First-principles data

compound, space group, method, result
Mg2VN3 (magnesium vanadium nitride), Cmc21, r²SCAN, calculated density 3.27 g/cm3; energy relative to competing phases -116 meV/atom; cohesive energy of the solid 4.90 eV atom⁻¹
MnCo3Ge2 (manganese cobalt germanide), P-3m1, r²SCAN, calculated density 8.89 g/cm3; energy relative to competing phases 52 meV/atom; cohesive energy of the solid 4.36 eV atom⁻¹; DOS at the Fermi level 0.30 per eV per atom